RhTi₂Sr₃O₉ [P3̄m1], vanadium at the Ti position, 1 in 6; PBEsol+DMFT; largest lasting moment of a d shell in the paramagnet: 0.467 μB; largest instantaneous moment of a d shell: 1.433 μB
ZrS3 [P21/m], Fe substituting for S (site 1 of 3), 2.78% Fe; PBEsol+DMFT; largest lasting moment of a d shell in the paramagnet: 2.312 μB; largest instantaneous moment of a d shell: 2.581 μB
CaCo4As2 [P42/mnm], (001) surface, 9.0 Å film; PBEsol+DMFT; largest lasting moment of a d shell in the paramagnet: 1.096 μB; largest instantaneous moment of a d shell: 1.668 μB; mass enhancement of the quasiparticles: 2.489
Mo₂Ta₂C₃ [P1̄]; PBEsol+DMFT; largest lasting moment of a d shell in the paramagnet: 0.083 μB; largest instantaneous moment of a d shell: 1.741 μB
RuCaBa₂O₆ [I4/m], point defect F_O (site 2 of 2), 1 in 18; PBEsol+DMFT (remark: not the ground state); largest lasting moment of a d shell in the paramagnet: 1.990 μB; largest instantaneous moment of a d shell: 2.409 μB
chromium phosphide (CrP) [I4₁md], (100) surface, 10.5 Å film; PBEsol+DMFT; largest lasting moment of a d shell in the paramagnet: 3.669 μB; largest instantaneous moment of a d shell: 3.870 μB
CrZrCN [R3m]; PBEsol+DMFT (remark: not the ground state); largest lasting moment of a d shell in the paramagnet: 2.348 μB; largest instantaneous moment of a d shell: 2.781 μB
Zr6FeSb2 [P-62m], Ti substituting for Zr (13-fold site), 5.56% Ti; PBEsol+DMFT; largest lasting moment of a d shell in the paramagnet: 0.423 μB; largest instantaneous moment of a d shell: 1.825 μB